## InCl(0 0 1) (space group Cmcm), 11.2 Å slab
PBEsol results
VBM depth below vacuum: 5.0 eV

## LiAgSe(1 0 0) (space group P2_1), 12.3 Å slab
PBE results
VBM depth below vacuum: 4.9 eV

## BiSb3SeS3Te2, nanosheet
HSEsol results
remark: doubtful
VBM depth below vacuum: 6.2 eV

## Ge2N2O(1 1 0) (space group Imm2), 8.8 Å slab
HSE06@PBE results
VBM depth below vacuum: 7.7 eV

## Ga3P2As(0 1 0) (space group Imm2), 17.5 Å slab
LDA results
VBM depth below vacuum: 5.3 eV

## rock-salt RbCl (space group Fm-3m), (001) surface, 16.7 Å film
LDA results
VBM depth below vacuum: 6.2 eV

## SiGe(0001) (space group R-3m), 19.4 Å thick hydrogen-passivated film
LDA results
VBM depth below vacuum: 4.7 eV

## PbSe, nanosheet
r²SCAN results
VBM depth below vacuum: 4.6 eV

## WMoSe4 (space group Pmma), nanosheet, N = 2 layers
LDA results
VBM depth below vacuum: 5.3 eV

## chalcopyrite MgSnAs2(1 1 0), 8.6 Å slab
LDA results
VBM depth below vacuum: 5.3 eV

## HgZnO2 (space group P3m1), (11-20) surface, 6.8 Å film
PBE results
VBM depth below vacuum: 6.2 eV

## MgGeN2(11-20) (space group P3m1), 8.0 Å slab
PBEsol results
VBM depth below vacuum: 4.9 eV

## Cd3HgS2Se2 (space group Cm), (010) surface, 4.3 Å film
PBE+D3 results
VBM depth below vacuum: 6.0 eV

## GaTe, nanosheet
r²SCAN results
VBM depth below vacuum: 5.5 eV

## HfZrO4(1 0 0) (space group Pmmn), 3.6 Å slab
PBE results
VBM depth below vacuum: 6.3 eV

## layered LiMoO2(11-20) (space group R-3m), 5.5 Å slab
PBEsol results
VBM depth below vacuum: 3.1 eV